Computed values

Formula & Space group & Case & Method & V/N [Å3/atom] \\
\hline
V40SiC16 & P1 & no spin & r2SCAN & 11 \\
Cu1 Na1 Se3 Zr1 & Cmcm & - & r2SCAN & 22 \\
Zr3ZnC & Pm-3m & - & r2SCAN & 18 \\
Al1 Cu2 Mg28 O32 Sb1 & Cmmm & - & r²SCANh & 9 \\